r²SCAN predicts that a Ga atom (bonded to 4 O at 1.79 to 1.85 Å) in low-density amorphous structure of InGaZnO4 at 5.53 grams per cubic centimetre (defect-free, quenched sample 1) (remark: such values missed their lab check; a learned potential made the glass) has a gallium-71 quadrupolar coupling C_Q of -10.6 MHz and an asymmetry parameter η of the electric field gradient tensor of 0.46.